Mg3YLu2Ir2Au (space group Amm2) by r²SCAN → average distance from Lu to its 11 nearest neighbors 3.124 Å